DFT results

HfTi2Te6, neutral Hf vacancy in a sheet, 36-atom cell
functional: WC
electron work function: 5.1 eV

orthorhombic ZrSnTe4 in Imma, (110) face, 14.0 Å thick film
functional: DFT-LDA
electron work function: 5.5 eV

tetragonal MgIn2Ga2 in P4/mbm, (100) face, 7.2 Å thick film
functional: HSE
electron work function: 4.0 eV

tetragonal TaRh2Zn in I4/mmm, (100) face, 8.1 Å thick film
functional: BLYP
electron work function: 4.3 eV

Cs2TaBr6 in P-3m1, (0001) surface, 18.8 Å film
functional: MS0
electron work function: 3.4 eV

ZrAuZn2, thin (110)-oriented layer, roughly 9 Å in thickness, outermost Zn sites occupied by Cd
functional: HSE
electron work function: 4.0 eV

tetragonal Pt7SnSb2 in I4/mmm, (100) face, 7.9 Å thick film
functional: HSEsol
electron work function: 4.7 eV

CrNiN2 in I-42d, (110) surface, 7.6 Å film
functional: DFT-LDA
electron work function: 5.4 eV